Calculated properties

Compound	System	Theory	Remark	Result
adlayer of IrCp on Al/Ir-terminated IrAl(110)	lateral cell area: 1.79 nm²	rev-vdW-DF2	not checked against measurements	mean formation energy per adsorbate at 3.9 per nm², against Ir(s), CH4(g) and H2(g) 5.69 eV; mean formation energy per adsorbate at 4.5 per nm², against Ir(s), CH4(g) and H2(g) 5.99 eV; mean formation energy per adsorbate at 5.0 per nm², against Ir(s), CH4(g) and H2(g) 6.30 eV; mean formation energy per adsorbate at 5.6 per nm², against Ir(s), CH4(g) and H2(g) 6.53 eV
m-HfO2	Mo(i), charge +2, spin 1, about Ci symmetry, nucleus: O with 4 Hf at 2.16 to 2.30 Å, 3.12 Å from the atom with the most spin, mean of 2 alike	r²SCAN on HSE06 geometries	the ground state is unsure	¹⁷O nuclear quadrupole coupling e²Qq/h -0.79 MHz; local spin population from Voronoi analysis 0.023 electrons
third intermediate in the aqueous cleavage of the Si-N bond of SiF3-NHSiH3 (a cluster model of silicon nitride) by NH3	3 further explicit waters, etchant at 1 mol/L, associative path; at this point: adduct	ωB97M-V/SMD//B3LYP-D4	-	Si-N WBO (bond to leaving group) 0.46; IAO net charge q(Si) of the central atom 1.92 e; IAO partial charge of the leaving nitrogen atom -0.94 e; Wiberg bond order of the new Si–O bond 0.58
gaseous MnCl(CO)5	-	PBE0-D3(BJ)	-	electric dipole moment 3.20 D; HOMO energy level -7.52 eV; calculated HOMO-LUMO energy gap 5.35 eV; ZPVE 118.4 kJ mol⁻¹; molar entropy under standard conditions of pressure, 298 K 464 J/(mol K); wavenumber of the strongest IR-active mode in the harmonic approximation 2160 cm⁻¹
a Si dangling bond (backed by two Ge and one Si) near the interface of HfO2/SiO2 on Si0.75Ge0.25(001) strained to Si	0.6 Å into the Si0.75Ge0.25 from interface 4, the lower (001) face of Si0.75Ge0.25 against SiO2, total charge 0, reaction: Si-H + NH3 → Si-NH2 + H2	HISS	one path at one site in one model; the bonds that change differ from those named; an end point may not be fully relaxed; the path dips below its end; not checked against measurements	reaction energy 0.14 eV
melt-quenched amorphous InGaZnO4 (quench rate 270 K/ps)	O atom (bonded to 2 Ga and 1 Zn; 3.37 Å from the defect) at an O vacancy (charge +2; the missing O was bonded to 1 In and 2 Zn; nearest metals Zn at 2.6 Å, Zn at 2.7 Å, In at 3.1 Å, Zn at 3.5 Å and Ga at 3.6 Å)	r2SCAN	such values missed their lab check; a learned potential made the glass; includes a lasting rearrangement of the glass; the sign means little, as η is near 1	¹⁷O quadrupolar coupling constant C_Q 3.48 MHz; asymmetry parameter of the nuclear quadrupole interaction 0.90
vacuum-separated ZrO2 (011) slab containing 8 cation planes and constructed from the non-centrosymmetric orthorhombic structure (space group Pca2_1)	polar axis [001], (1×2) surface cell of 76 Å² with 1 × (OH⁻ adsorbed on the P+ surface, H⁺ on the P− surface)	PBEsol on r²SCAN+rVV10 geometries	not checked against measurements; sensitive to the arrangement of H	vacuum level (VL) offset of the +P face with respect to the −P face -0.09 eV
gas-phase dissociative ionization e⁻ + LaCl3(SMe2) → LaCl3⁺ + Me2S + 2 e⁻	-	ωB97M-V//ωB97X-D3(BJ)	not checked against measurements	thermochemical threshold at 0 K 11.19 eV
the gas-phase dissociative electron attachment e⁻ + CuCl(NH3) → CuCl⁻ + NH3	-	CCSD(T)//ωB97X-D3(BJ)	not checked against measurements	thermochemical threshold at 0 K 0.59 eV
reaction cyclo[CH2CHCHCHCHCH]* → C6H6* + H* on Rh(111) precovered with 7.9 CO per nm²	lateral cell area: 1.01 nm²	rev-vdW-DF2	not checked against measurements	reaction energy E_rxn, non-interacting separate adsorbates -0.60 eV
gaseous BHBr	name: bromohydridoboron	r²SCAN-D4//ωB97X-D3(BJ)	-	adiabatic ionization energy 7.65 eV
CHC/IrSi(011), Si-terminated (axes b < a < c)	lateral cell area: 1.57 nm²	rev-vdW-DF2	not checked against measurements; the surface itself rearranges	average formation energy per adsorbate at a coverage of 5.1 nm⁻², relative to gas-phase CH4 and H2 3.53 eV; average formation energy per adsorbate at a coverage of 7.6 nm⁻², relative to gas-phase CH4 and H2 3.64 eV; average formation energy per adsorbate at a coverage of 12.1 nm⁻², relative to gas-phase CH4 and H2 4.00 eV